DFT results

r²SCAN run on Sc2(CN2)3 (R-3c), (01-12) surface finished: surface formation energy = 0.55 J/m^2
r²SCAN run on (0001) rhombohedral Ga4HgSb4Te surface (R3m) (remark: may be polar) finished: surface formation energy = 0.47 J/m^2
r²SCAN+rVV10 run on (010) triclinic Ga3N20O56W surface (P1) (remark: perhaps lowered by a distortion) finished: surface formation energy = 0.18 J/m^2
r²SCAN run on Ti5Ir (Cmmm), (010) surface finished: surface formation energy = 2.12 J/m^2
r²SCAN run on (101) σ-Pt4Ta11 surface finished: surface formation energy = 2.82 J/m^2
r²SCAN run on (151) orthorhombic Al3PtTi2 surface (Cmmm) finished: surface formation energy = 1.92 J/m^2
r²SCAN run on (11-26) rhombohedral N2Zr3 surface (R-3c) finished: surface formation energy = 2.18 J/m^2
r²SCAN run on (112) tetragonal Si4W3 surface (I4/mmm) finished: surface formation energy = 2.62 J/m^2